{"formula": "Si(100)-(2×1) with two F atoms per dimer, one at each end", "case": "surface Si atom (bonded to H and 3 Si; 1.5 Å below the adsorbate-free surface's top heavy atom) beside reacted SiHMe3 (split into C3H9FSi (with F from the slab, with no bond to the surface) and H (on Si)), adsorbed at a surface density of 0.85 × 10¹⁴ per cm²", "xc": "r2SCAN ΔSCF on r2SCAN+rVV10 geometries", "remark": "its lab check passed, but had no case like this; other products may be lower", "Si 2p3/2 core-level binding energy (CLBE, from the surface's pre-adsorption vacuum level, aligned to one measured peak) [eV]": 105.70, "Si 2p3/2 BE shift from the substrate signal [eV]": 0.16, "initial-state term of ΔEB(Si 2p3/2) relative to the substrate line [eV]": -0.11, "Si 2p3/2 final-state shift vs. the substrate line [eV]": 0.27}
{"formula": "OH-terminated α-cristobalite SiO2(101) bearing 4.9 single Si–OH groups per square nanometer", "case": "surface Si atom (bonded to 3 O, and to N of the adsorbate; 1.4 Å below the adsorbate-free surface's top heavy atom) beside the adsorbed product of the step OH* + aniline → NHPh* + H2O, adsorbed at a surface density of 0.61 × 10¹⁴ per cm²", "xc": "r2SCAN ΔSCF on r2SCAN+rVV10 geometries", "remark": "its lab check passed, but had no case like this; the product may have lower forms", "Si 2p3/2 core-level binding energy (CLBE, from the surface's pre-adsorption vacuum level, aligned to one measured peak) [eV]": 108.25, "Si 2p3/2 BE shift from the substrate signal [eV]": -0.39, "initial-state term of ΔEB(Si 2p3/2) relative to the substrate line [eV]": -0.18, "Si 2p3/2 final-state shift vs. the substrate line [eV]": -0.21}